1. Ca3YB24 in Cmmm: r2SCAN occupation n_4d per Y atom 1.5, yttrium 4d band centre (filled states only, Fermi level at zero) -4.60 eV, occupation n_2p per B atom 2.5, boron 2p band centre (filled states only, Fermi level at zero) -5.44 eV